* rhombohedral NaSbTe<sub>2</sub> (R-3m): r2SCAN+rVV10 formation energy from the elements -0.53 eV atom⁻¹